Simulation summary

Within HSE06, AlN (P-6m2, hexagonal) (starting prototype: WC) is found to have a calculated band gap of 1.25 eV. Experiment gives AlN (2H, P63mc) a band gap of 6.2 eV (direct).